Computed values

interstitial O near the interface of amorphous Al2O3 on amorphous In3GaZn2O8, 5.6 Å into the amorphous Al2O3 from interface 1, bonded to 1 Al + 1 O at charge 0, bonded to 3 Al at charge -2, Fermi level at the VBM of amorphous In3GaZn2O8, against O2 molecules; r²SCAN (remark: one site in one model; not checked against measurements); defect formation energy in charge state 0 0.96 eV; defect formation energy in charge state -2 3.03 eV
CH$_3$CHOH on Rh(111) at an initial Cp coverage of 1.9 nm⁻², slab area 1.57 × 10⁻¹⁴ cm² per cell; optB88-vdW//rev-vdW-DF2 (remark: the same calculation in rev-vdW-DF2 missed its lab check on clean surfaces); E$_{form}$ (ref. CH$_4$(g), H$_2$O(g), H$_2$(g)) 1.34 eV
Ni(iPr-amd) adsorbed on Ni/Si-terminated NiSi(010) (axes b < a < c), iPr-amd: N,N'-diisopropylacetamidinate; r²SCAN+rVV10//rev-vdW-DF2 (remark: the same calculation in rev-vdW-DF2 missed its lab check); reaction energy to form it from solid nickel and gaseous CH$_4$, NH$_3$ and H$_2$ 4.71 eV
OOH on N(CH$_3$)$_2$-precovered Mo(110) (4.5 N(CH$_3$)$_2$/nm²), slab area 1.12 × 10⁻¹⁴ cm² per cell; r²SCAN+rVV10//rev-vdW-DF2 (remark: the same calculation in rev-vdW-DF2 missed its lab check on clean surfaces); formation energy (reference species: H$_2$O(g), H$_2$(g)) 3.67 eV
interstitial O near SiO$_2$ on polar Al$_{0.25}$Ga$_{0.75}$N faces, 0.5 Å into the amorphous SiO2 from interface 2, the N face, (000-1), of Al0.25Ga0.75N against SiO2, bonded to 1 Ga + 1 Si at charge +2, bonded to 1 Ga + 1 Si at charge -2, Fermi level at the VBM of Al0.25Ga0.75N, against O2 molecules; HSE (remark: one site in one model; includes a wider rearrangement of the stack; an unsure charge correction; its depth differs with its charge; not checked against measurements); defect formation energy in charge state -2 4.67 eV
Ru(cyclo[CH2CHCHCHCHCH]) adsorbed on Ru(0001) precovered with 3.9 CO per nm², slab area 1.02 × 10⁻¹⁴ cm² per cell; RPBE//rev-vdW-DF2 (remark: the same calculation in rev-vdW-DF2 missed its lab check on clean surfaces); formation energy with Ru(s), CH$_4$(g) and H$_2$(g) as reference states 7.87 eV
Ga_i near the a-HfO$_2$/a-InGaZn$_4$O$_7$ interface, 0.1 Å into the amorphous HfO2 from interface 2, bonded to 5 O at charge +3, bonded to 5 O at charge +1, Fermi level at the VBM of amorphous InGaZn4O7, against α-Ga; r²SCAN (remark: one site in one model; not checked against measurements); defect formation energy in charge state +3 -6.42 eV; defect formation energy in charge state +2 -3.28 eV; defect formation energy in charge state +1 -1.99 eV
Sc(N(CH3)2) adsorbed on Sc/Si-terminated ScSi(010) (axes c < a < b); RPBE//rev-vdW-DF2 (remark: the same calculation in rev-vdW-DF2 missed its lab check); reaction energy to form it from solid scandium and gaseous CH$_4$, NH$_3$ and H$_2$ 2.24 eV